{"formula": "bare Al(111) surface", "case": "surface Al atom (bonded to 6 Al, and to N of the adsorbate; 0.9 Å above the adsorbate-free surface's top heavy atom) beside intact adsorbed HfCp(NMe2)3, adsorbed at an areal density of 0.91/nm²", "xc": "r²SCAN on r²SCAN+rVV10 geometries", "ground-state Bader charge of Al [e]": 0.62, "Bader charge of Al with the core hole (hole charge included) [e]": -0.38}
{"formula": "titanium nitride", "sg": "Fm-3m", "case": "freestanding [111]-oriented nanowire, 1.26 nm in diameter,, 96 atoms/cell, cell formula Ti48N48", "xc": "DFT (r2SCAN)", "remark": "not checked against measurements; magnetic here, unlike the bulk, perhaps spuriously", "excess energy with respect to bulk at 0 K [eV per atom]": 0.567, "(E − E_bulk)/A at 0 K (A the nominal surface area) [J/m²]": 3.01}
{"formula": "gallium nitride", "case": "P–Ga defect pair (P_N–Ga_i), charge +1, C1 symmetry, local vibrational mode: the 2nd highest of 4 found about its light atoms, in a phonon gap", "xc": "PBEsol at r²SCAN's lattice", "remark": "its lab check passed, but had no case like this", "harmonic vibrational frequency [cm⁻¹]": 410}
{"formula": "tungsten", "sg": "Pm-3n", "case": "Si diffusion via vacancies, on the W sublattice, in a pair with one W vacancy", "xc": "PBEsol on r²SCAN geometries", "remark": "not checked against measurements", "activation energy for migration within the (001) plane [eV]": 2.57, "upper bound on the 3D migration barrier [eV]": 2.73, "highest transition-state energy among the impurity hops, referenced to the ground-state impurity–vacancy complex [eV]": 1.53, "solute–vacancy binding energy (positive = attractive) [eV]": 0.24}
{"formula": "amorphous SiO2 with a surface OH density of 4.1 nm⁻²", "case": "reaction O-H* + O-B(OEt)2* → (O)2B(OEt)* + EtOH (later ligand exchange; following O-H* + B(OEt)3 → O-B(OEt)2* + EtOH; the grafted B is bonded to one O of the surface), lateral cell size 1.45 nm²", "xc": "HSE06-D3(BJ)//r²SCAN+rVV10", "remark": "not checked against measurements; one patch of a glass that a learned potential made", "reaction energy to the separated products [eV]": 1.01, "ΔE_r to the adsorbed state, before desorption [eV]": 0.70, "energy of desorption of the volatile reaction product [eV]": 0.32}
{"formula": "second intermediate formed when OH⁻ cleaves the Si-Si bond of Si(SiH3)2(OH)-SiH3 (cluster model of silicon) in water", "case": "6 further explicit waters, etchant at 1 mol/L, associative path; at this point: with the bond broken and a new group on the center", "xc": "B3LYP-D4/C-PCM", "r(Si–Si_leaving) [Å]": 4.070}
{"formula": "Ru(10-10) + 1.1 Cl nm⁻² (terrace)", "case": "etch step *RuO + *Cl → RuOCl(g) (the Ru is an adatom, and takes Cl from the terrace), A = 0.92 nm² per surface cell", "xc": "RPBE//r²SCAN+rVV10", "remark": "not checked against measurements; its electronic state is in doubt; r2SCAN+rVV10's magnetism here may be an artefact; the open-shell product is less sure; the saddle may be that of another motion", "overall activation barrier including product desorption (maximum energy increase from any state to a subsequent one) [eV]": 5.09}
{"formula": "polar orthorhombic (Pca21) HfO2 with Be on 3.12% of the cation sites and compensating vacancies on 1.56% of the O sites", "case": "ε = 0% (biaxial), (111) film, Hf31BeO63 SQS supercell, uniform P reversal, oxygen moving across the cation planes via a Pbcm structure", "xc": "DFT-LDA", "remark": "not checked against measurements", "barrier height for polarization switching [meV per formula unit]": 166.6, "ΔE(reversed − initial), same dopant site occupancy [meV per formula unit]": 11.8, "spontaneous polarization P_s (half the switched charge along c) [μC/cm2]": 69.7}